r2SCAN meta-GGA gives an O atom (bonded to 4 Zn; 2.68 Å from the defect) at interstitial H (charge +1; as a hydroxyl; nearest metals Zn at 2.4 Å, Zn at 2.5 Å, Zn at 2.7 Å, Ga at 3.1 Å and Ga at 3.1 Å) in amorphous 1:2:1 indium-gallium-zinc oxide (remark: such values missed their lab check; a learned potential made the glass) a quadrupole coupling C_Q of ¹⁷O of 2.57 MHz and a field-gradient asymmetry η of 0.71.
HSE06 on r2SCAN geometries gives an O atom (bonded to 3 In and 1 Zn; 2.76 Å from the defect) at interstitial H (charge -1; as H on metal; nearest metals Zn at 1.7 Å, In at 1.9 Å, Zn at 2.7 Å, In at 2.9 Å and Ga at 3.3 Å) in amorphous InGaZnO4 (remark: such values missed their lab check; a learned potential made the glass; usually not the lowest form at this charge; includes a lasting rearrangement of the glass) a quadrupole coupling C_Q of ¹⁷O of 2.77 MHz.
r2SCAN meta-GGA gives an O atom (bonded to 2 In and 1 Zn at 1.91 to 2.11 Å) in amorphous In-Ga-Zn oxide (In:Ga:Zn = 3:1:2) (defect-free, quenched sample 5) (remark: such values missed their lab check; a learned potential made the glass) a quadrupole coupling C_Q of ¹⁷O of 5.56 MHz and a field-gradient asymmetry η of 0.29.
r2SCAN with semicore states predicts that an O atom (bonded to 3 In at 2.02 to 2.15 Å) in amorphous 5:1:3 indium-gallium-zinc oxide (undefected host, quenched structure no. 3) (remark: such values missed their lab check; a learned potential made the glass) has a quadrupole coupling C_Q of ¹⁷O of 4.76 MHz.
HSE06 on r2SCAN geometries gives an O atom (bonded to 2 In, 1 Ga and 1 Zn; 3.51 Å from the defect) at an O vacancy (charge 0; the missing O was bonded to 3 In and 1 Zn; nearest metals Zn at 1.7 Å, In at 2.1 Å, In at 2.1 Å, In at 2.6 Å and In at 3.5 Å) in amorphous 2:1:1 indium-gallium-zinc oxide (remark: such values missed their lab check; a learned potential made the glass) a quadrupole coupling C_Q of ¹⁷O of 3.47 MHz.
LAK on r2SCAN geometries gives an O atom (bonded to 4 In; 3.04 Å from the defect) at interstitial H (charge -1; as H on metal; nearest metals Zn at 1.9 Å, In at 1.9 Å, In at 2.1 Å, In at 3.2 Å and In at 3.3 Å) in amorphous 2:2:1 indium-gallium-zinc oxide (remark: such values missed their lab check; a learned potential made the glass; usually not the lowest form at this charge) a quadrupole coupling C_Q of ¹⁷O of 1.37 MHz.
LAK on r2SCAN geometries gives an O atom (bonded to 1 In and 1 Ga; 3.06 Å from the defect) at interstitial H (charge -1; as H on metal; nearest metals In at 1.8 Å, Zn at 1.8 Å, Ga at 2.8 Å, In at 2.9 Å and Zn at 3.0 Å) in amorphous 4:2:3 indium-gallium-zinc oxide (remark: such values missed their lab check; a learned potential made the glass; usually not the lowest form at this charge) a quadrupole coupling C_Q of ¹⁷O of 4.43 MHz.
r2SCAN meta-GGA gives an O atom (bonded to 2 Ga and 1 Zn at 1.86 to 1.99 Å) in amorphous In-Ga-Zn oxide (In:Ga:Zn = 1:3:6) (defect-free, quenched sample 3) (remark: such values missed their lab check; a learned potential made the glass) a quadrupole coupling C_Q of ¹⁷O of 5.64 MHz and a field-gradient asymmetry η of 0.26.
r2SCAN meta-GGA predicts that an O atom (bonded to 2 Ga and 1 Zn; 2.72 Å from the defect) at an O vacancy holding two H (charge +2; as one H on metal and a hydroxyl; the missing O was bonded to 2 Ga and 1 Zn; nearest metals Ga at 1.7 Å, Ga at 2.1 Å, Zn at 2.2 Å, Zn at 3.3 Å and Zn at 3.5 Å) in a-GaZnO (Ga:Zn = 1:1) (remark: such values missed their lab check; a learned potential made the glass) has a quadrupole coupling C_Q of ¹⁷O of 4.90 MHz and a field-gradient asymmetry η of 0.54.
HSE06 on r2SCAN geometries predicts that an O atom (bonded to 3 In; 3.70 Å from the defect) at an O vacancy holding one H (charge +1; as H on metal; the missing O was bonded to 4 In; nearest metals In at 2.1 Å, In at 2.2 Å, In at 2.6 Å, In at 3.0 Å and In at 3.5 Å) in a-InZnO (In:Zn = 2:1) (remark: such values missed their lab check; a learned potential made the glass) has a quadrupole coupling C_Q of ¹⁷O of 2.53 MHz.
r2SCAN meta-GGA predicts that an O atom (bonded to 3 Ga; 2.94 Å from the defect) at an O vacancy holding one H (charge +1; as H on metal; the missing O was bonded to 1 In and 2 Ga; nearest metals Ga at 2.1 Å, In at 2.3 Å, Ga at 2.7 Å, Ga at 3.3 Å and In at 3.5 Å) in a-InGaO (In:Ga = 3:1) (remark: such values missed their lab check; a learned potential made the glass) has a quadrupole coupling C_Q of ¹⁷O of 4.37 MHz and a field-gradient asymmetry η of 0.61.
r2SCAN with semicore states gives an O atom (bonded to 1 In and 3 Zn at 1.96 to 2.12 Å) in a-InZnO (In:Zn = 1:1) (undefected host, quenched structure no. 1) (remark: such values missed their lab check; a learned potential made the glass; the sign means little, as η is near 1) a quadrupole coupling C_Q of ¹⁷O of -2.56 MHz.